## Hf4PdAg in P4/mmm
DFT-r2SCAN results
shear modulus μ: 51 GPa
Young modulus: 134 GPa

## Mg14HgZnO16 in #123
DFT-HSE06 results
calculated electronic band gap E_g with SOC included: 2.97 eV
density ρ: 4.60 g/cc
formation energy ΔE_cp relative to the most competing phases: 72 meV/atom

## Ca3AlAs3 in Pnma
DFT-r2SCAN results
density ρ: 3.60 g/cc
formation energy ΔE_cp relative to the most competing phases: -32 meV/atom
energy of cohesion: 3.91 eV per atom

## GeSiS4 (100) surface in #82
r2SCAN+rVV10 results
surface formation energy: 0.62 J m-2

## Sc5GeTe4 in I4/m
DFT-r2SCAN results
density ρ: 5.42 g/cc
formation energy ΔE_cp relative to the most competing phases: 26 meV/atom
energy of cohesion: 4.58 eV per atom
D(E_F): 0.64 per eV per atom

## YAu2Zn9 in I41/amd
DFT-r2SCAN results
heat of formation: -0.31 eV per atom

## Cs6HgO2 in #162
rev-vdW-DF2 results
magnetic moment: 0.00 μB per atom

## MgRh6GeAs3 in #187
r2SCAN+rVV10 results
atomic volume: 15.0 Å³/atom

## Ba4Ta2O9 in #176
DFT-HSE06 results
κ_L along the highest-κ_L direction (BTE, HSE06, 300 K): 1.06 W/(m·K)

## BeIn2O4 in #62
strained cells' stresses (r2SCAN) results
longitudinal (P-wave) modulus fed into AMSET: 248 GPa

## SrMg2O3 in P-3m1
DFT-r2SCAN results
atomic volume: 11.6 Å³/atom

## TlCrAsO6 in #5
r2SCAN+U results
B_0: 162 GPa